Task: estimate the DFT-r2SCAN result for RhIr2Zn8 [Immm].
Answer: ratio of absorption cross-section to particle volume for a small sphere suspended in water at wavelengths of 400 to 700 nm 17 μm²/μm³ and ratio of absorption cross-section to particle volume for a small sphere suspended in water at wavelengths of 700 to 1350 nm 4.6 μm²/μm³